Simulation summary

crystal & symmetry & method & result \\
\hline
Ba3Tb4O9 & P21 & r²SCAN & density 7.15 g/cm³; energy above competing phases 26 meV/atom \\
CaCs2Te2 & Cmc21, No. 36 & r2SCAN+rVV10 & density 3.83 g/cm³; energy above competing phases 77 meV/atom; cohesive energy 3.21 eV/atom \\
ScKS2 & R-3m, No. 166 & r2SCAN+rVV10 & density 2.71 g/cm³; energy above competing phases -102 meV/atom; cohesive energy 4.88 eV/atom \\
YCa3O4 & I4/mmm, No. 139 & r²SCAN & density 4.14 g/cm³; energy above competing phases 73 meV/atom; cohesive energy 5.86 eV/atom; states at Fermi level 0.19 per eV per atom \\